Simulation summary

Q: What does r2SCAN give for orthorhombic MgCd2Y3PtCu2 in Amm2?
A: The reflectance (589 nm) is 58.24 %, the n(589 nm) is 2.049, the k at 589 nm is 3.214, the n(193 nm) is 1.176 and the k at 193 nm is 1.701.

Q: What does r²SCAN+D3(BJ) give for monoclinic ZrW2MoSe3S5 in Pm?
A: The reflectance (589 nm) is 33.87 %, the n(589 nm) is 3.667, the n(193 nm) is 2.013 and the k at 193 nm is 2.197.

Task: estimate the PBEsol result for triclinic Al5Ga3Ge4O20 in P1.
Answer: reflectance (589 nm) 8.897 %, n(589 nm) 1.850, k at 589 nm 0.000, n(193 nm) 2.031 and k at 193 nm 0.467

Task: estimate the PBEsol result for the point defect S_C in 2H-silicon carbide in P63mc (1 out of 18).
Answer: reflectance (589 nm) 11.90 %, n(589 nm) 2.044, k at 589 nm 0.121 and k at 193 nm 2.600

Q: What does HLE16 give for monoclinic Ge4SeTe2S in Cm?
A: The reflectance (589 nm) is 63.03 %, the k at 589 nm is 4.294, the n(193 nm) is 1.135 and the k at 193 nm is 1.826.

Q: What does PBEsol give for monoclinic Mo3Si4Ge2 in C2?
A: The reflectance (589 nm) is 51.03 %, the n(589 nm) is 4.640, the k at 589 nm is 2.468, the n(193 nm) is 2.115 and the k at 193 nm is 3.523.

Task: estimate the r²SCAN-L result for the point defect Sb_Hg in cubic mercuric telluride in F-43m (doped with 12.5% antimony).
Answer: reflectance (589 nm) 37.08 %, n(589 nm) 3.204, k at 589 nm 1.642, n(193 nm) 1.236 and k at 193 nm 1.904

Task: estimate the PBEsol result for monoclinic Ca2RuIrO6 in C2/m (remark: doubtful).
Answer: reflectance (589 nm) 18.72 %, n(589 nm) 2.522, k at 589 nm 0.091 and n(193 nm) 2.079

Q: What does mBEEF give for orthorhombic FeCd6 in Cmcm?
A: The reflectance (589 nm) is 70.07 %, the n(589 nm) is 2.922, the k at 589 nm is 4.866, the n(193 nm) is 0.358 and the k at 193 nm is 1.628.

Q: What does PBEsol give for tetragonal Y3AgZn2 in P4/mmm?
A: The reflectance (589 nm) is 57.94 %, the n(589 nm) is 2.185, the k at 589 nm is 3.261, the n(193 nm) is 1.416 and the k at 193 nm is 2.098.

Task: estimate the PBEsol result for HfGa3 in Fmmm.
Answer: reflectance (589 nm) 59.49 %, n(589 nm) 5.677, k at 589 nm 3.386, n(193 nm) 1.034 and k at 193 nm 2.815